Calculated properties

Si(100)-(2×1), with one OH and one H on each dimer, and every OH on the same side of the row, then modified (OH replaced by Cl: 3.4 per nm²), recoil ejection of Cl from the surface, kick along the outward normal to the Cl atom, which has 1 Cl-Si bond to the surface and is outermost, 1.18 nm² cell at 0 K / RPBE on r²SCAN geometries (remark: the same calculation in r2SCAN missed its lab check on differences between elements' cohesive energies) / frozen-geometry removal energy E_rem of neutral Cl: 3.87 eV
SiO2(101) (α-cristobalite) with a surface F density of 4.9 nm⁻², recoil ejection of F from the surface, kick along the outward normal to the F atom, which has 1 F-Si bond to the surface and is outermost, 1.63 nm² cell at 0 K / r2SCAN meta-GGA (remark: not checked against measurements) / frozen-geometry removal energy E_rem of neutral F: 7.06 eV